First-principles data

Compound & System & Functional & Remark & ε(+3/+1) − E$_{VBM}$, a-ZrO$_{2}$ [eV] \\
\hline
O-deficient site (V_O) with added H close to the a-ZrO$_{2}$/a-Al$_{2}$O$_{3}$ interface & depth in a-ZrO$_{2}$ = 1.8 Å, relative to interface 1 & TASK & one site in one model; the passivant doesn't stay bonded at the defect; its depth differs with its charge; the same calculation in HSE06 missed its lab check & 2.34 \\